DFT results

Compound & Symmetry & Theory & Remark & Result & lab value \\
\hline
ReTlF6 & C2/m, no. 12 & HSE06 & - & calculated min. direct gap 1.90 eV & - \\
Na2Y3AgSe6 & C2/m & HSE06 & - & calculated min. direct gap 2.77 eV; calculated band gap with SOC 2.50 eV & - \\
PtNiBi2O6 & R3, no. 146 & HSE06 & - & calculated min. direct gap 2.51 eV; calculated band gap with SOC 2.43 eV & - \\
Mg7SiN6 & Ibam, no. 72 & HSE06 & - & calculated min. direct gap 2.97 eV; calculated band gap with SOC 2.80 eV & - \\
UNaICl4 & C2/m, no. 12 & HSE06 & - & calculated min. direct gap 3.00 eV & - \\
Ga2Na8O7 & P2_1/c, no. 14 & HSE06 & - & calculated min. direct gap 3.98 eV; calculated band gap with SOC 3.98 eV & - \\
C26H16CuN4O4 & P-1, no. 2 & HSE06 & - & calculated min. direct gap 3.39 eV & - \\
C15H10AgN5O4 & P2_1, no. 4 & HSE06 & - & calculated min. direct gap 3.47 eV; calculated band gap with SOC 3.34 eV & - \\
Hf2Fe2CoRhAl2 & P-4m2 & r²SCAN & - & calculated min. direct gap 0.18 eV; calculated band gap with SOC 0.12 eV & - \\
C10H12Cl2CuN4O2 & P-1, no. 2 & r2SCAN+rVV10 & - & calculated min. direct gap 1.52 eV & - \\
AmCuOTe & P4/nmm, no. 129 & HSE06 & - & calculated min. direct gap 0.29 eV & - \\
K3SmGa3B12S12I & P6322 & HSE06 & 4f levels left out & calculated min. direct gap 3.45 eV; calculated band gap with SOC 3.44 eV; calculated minimum vertical band gap in the presence of SOC 3.44 eV & optical gap 2.35 eV (diffuse reflectance) \\
Bi2AgCsO4 & C2/m, no. 12 & HSE06 & - & calculated min. direct gap 3.08 eV; calculated band gap with SOC 2.85 eV; calculated minimum vertical band gap in the presence of SOC 2.95 eV & - \\
Y3UO7 & Cmcm & HSE06 & - & calculated min. direct gap 3.53 eV & - \\
NaH3S & Pmc2_1, no. 26 & HSE06 & - & calculated min. direct gap 4.49 eV; calculated band gap with SOC 4.43 eV & - \\
Sr2NiPdO5 & Cmc21 & HSE06 & - & calculated min. direct gap 1.51 eV & - \\
C10H10F3NO7 & P-1, no. 2 & HSE06 & - & calculated min. direct gap 6.33 eV; calculated band gap with SOC 6.32 eV & - \\
CrRbP2Se7 & C2, no. 5 & HSE06 & - & calculated min. direct gap 2.39 eV & - \\
Rb2Sc2NpTe6 & C2/m & HSE06 & - & calculated min. direct gap 1.56 eV & - \\
TaLiK2O4 & I-4, no. 82 & r²SCAN & - & calculated min. direct gap 5.00 eV; calculated band gap with SOC 4.98 eV & - \\
RbTh2P3O12 & C2/c, no. 15 & HSE06 & - & calculated min. direct gap 7.00 eV; calculated band gap with SOC 7.01 eV; calculated minimum vertical band gap in the presence of SOC 7.01 eV & - \\
C6H8N4O2 & P2_1/c, no. 14 & HSE06 & - & calculated min. direct gap 1.23 eV; calculated band gap with SOC 1.20 eV & - \\
ZnNaK2H5 & I4/mcm, no. 140 & HSE06 & - & calculated min. direct gap 4.12 eV; calculated band gap with SOC 4.04 eV & - \\
AuLi3S2 & Ibam, no. 72 & HSE06 & - & calculated min. direct gap 2.81 eV; calculated band gap with SOC 2.61 eV; calculated minimum vertical band gap in the presence of SOC 2.61 eV & - \\